DFT results

Formula & Space group & Case & Theory & Remark & IP [eV] \\
\hline
MgCdSSe & Pmn21 & (110) surface, 10.8 Å film & r2SCAN+D3(BJ) & - & 6.29 \\
Cd5S2Se3(100) & Imm2 & 4.2-Å-thick slab & GGA-PBEsol & - & 5.80 \\
K2W2O7 & P21/c & (010) surface, 6.9 Å film & GGA-PBEsol & - & 5.62 \\
SrTlO2Br & P21/m & (010) surface, 4.4 Å film & TASK & - & 6.04 \\
Ba2Se3(010) & Cmc2_1 & 8.8-Å-thick slab & r²SCAN & - & 5.44 \\
Cd2Hg2STe3 & R3m & (11-20) surface, 11.2 Å film & HSEsol & - & 5.68 \\
Rb2TeO2F4(110) & C2/m & 15.6-Å-thick slab & r2SCAN+D4 & - & 5.93 \\
SnSi3(010) & Imm2 & H-terminated 19.8 Å slab & N12-SX & - & 4.53 \\
TlBeSbCl6 & P3 & 2D slab, 1L & EV93 & doubtful & 4.39 \\
CdFrP(100) & P4/nmm & 6.7-Å-thick slab & mBEEF & - & 3.39 \\
Zn2Hg2CdS5(11-20) & R3m & 6.0-Å-thick slab & GGA-PBEsol & - & 5.90 \\
BiScO3(100) & Pnma & 8.8-Å-thick slab & HSE & - & 6.08 \\